Computed values

At the HSE06 level, HfFeAl5 in P4/mmm (-1.2% biaxial strain in the (110) plane) shows a calculated band gap of 0.00 eV.